delta-Sb2Te was studied in r2SCAN+D4, with independent particles, where its extinction coefficient k of the film at 193 nm equals 1.49 and its film n at 193 nm equals 1.04.
Within r2SCAN, with independent particles, the Fe-Zn compound Fe8Zn in I4/mmm, tetragonal is found to have an extinction coefficient k of the film at 193 nm of 1.27 and a film n at 193 nm of 1.24.
Within r2SCAN, with independent particles, Ni6H (nickel hydride) in P-3m1, trigonal is found to have an extinction coefficient k of the film at 193 nm of 1.67 and a film n at 193 nm of 1.21.
eta6-Cu5Sn4 was studied in r2SCAN, with independent particles, where its extinction coefficient k of the film at 193 nm equals 2.00 and its film n at 193 nm equals 0.85.